First-principles data

At the TM level, a slab cut parallel to the (001) plane of In2 Zr1 (with a thickness of about 14 Å) shows a WF of 3.9 eV. According to SG4, a (100) slab of Co1 Hf2 Sn1 (P21/m) (16.3 Å thick) has a WF of 4.2 eV. At the HSE level, a (100) slab of Mg1 Pd1 Sr1 (Pnma) (15.0 Å thick) shows a WF of 3.5 eV. According to HISS, Br incorporated on the Se sublattice in a sheet of Pd2 S1 Se1 Te2 (1/4 substitution) (remark: doubtful) has a WF of 6.5 eV. According to vdW-DF3-opt2, the (10-10) surface of Sc3RhAl3Si2 (P-62m) (17.1 Å film) has a WF of 3.7 eV. At the r²SCAN level, the (100) surface of Sr2Cu3O5 (Cmmm) (7.8 Å film) shows a WF of 4.3 eV. At the GGA-PBEsol level, the (110) surface of RuRh2Pt (P4mm) (5.7 Å film) shows a WF of 5.2 eV. According to HSE, the (11-20) surface of Ru3Ni (P-6m2) (6.7 Å film) has a WF of 4.4 eV. At the r²SCAN level, a (110) slab of Ir4 Ni5 (I4/mmm) (16.5 Å thick) shows a WF of 5.2 eV. According to TM, the (010) surface of TaFeGe (Pnma) (7.6 Å film) has a WF of 4.6 eV. According to GGA-PBEsol, a (110) slab of Co1 Mn1 Ru1 Sn1 (F-43m) (8.6 Å thick) has a WF of 4.6 eV. At the HISS level, a (11-20) slab of Au2 Cu1 Sn3 (P6322) (3.7 Å thick) (remark: doubtful) shows a WF of 4.6 eV. At the HSE level, a (010) slab of Au1 In4 Pd1 Sr2 (Amm2) (9.1 Å thick) shows a WF of 3.5 eV. At the r²SCAN level, a (10-11) slab of Ir1 Pt1 (R-3m) (9.5 Å thick) shows a WF of 5.5 eV. At the r²SCAN level, a (11-20) slab of N2 P1 Sn1 Zr4 (P-6m2) (5.0 Å thick) shows a WF of 3.4 eV. According to AM05, a (10-10) slab of Al1 Ca1 Ga2 Pd4 (R-3m) (6.2 Å thick) has a WF of 3.6 eV. According to HSE, a (100) slab of Hf2 N3 Ti1 (P21/m) (16.2 Å thick) has a WF of 3.9 eV. At the OFR2 level, the (110) surface of HfRhNiSn (F-43m) (6.7 Å film) shows a WF of 4.0 eV. According to HSE, the (10-10) surface of ZrPo (P63/mmc) (9.8 Å film) has a WF of 3.7 eV. At the r²SCAN level, a (11-20) slab of As2 Bi2 Hf3 Zr1 (P3m1) (9.8 Å thick) shows a WF of 4.0 eV. At the HSE level, a slab cut parallel to the (0001) plane of Au1 Pt2 (t_film ≈ 14 Å, surface ∥ parent {111}_cubic, outermost Pt → Pd) shows a WF of 5.3 eV. According to DFT-LDA, a (100) slab of Au1 Cu1 Ni2 (I-4m2) (7.3 Å thick) has a WF of 4.9 eV. According to HSEsol, a (010) slab of Co1 Cu7 (P21/m) (3.7 Å thick) (remark: doubtful) has a WF of 4.3 eV. According to GGA-PBEsol, a (110) slab of Ta2 W3 (P4/mmm) (9.0 Å thick) has a WF of 4.8 eV.